Calculations on a (010) slab of Zr$_3$B$_4$ (zirconium boride) (#71) (8.8 Å thick film) with HSEsol yield a calculated band-gap energy of 0.00 eV.